Simulation summary

Compound & Symmetry & Theory & Remark & Enthalpy of mixing ΔH$_{mix}$ from the Cm end members Sc$_{3}$Ga$_{2}$AlN$_{6}$ and Sc$_{3}$B$_{2}$AlN$_{6}$ [meV per atom] \\
\hline
Sc$_{3}$GaBAlN$_{6}$ & Cm & DFT-r2SCAN & doubtful: it includes the strain energy of another functional's geometry & 36.08 \\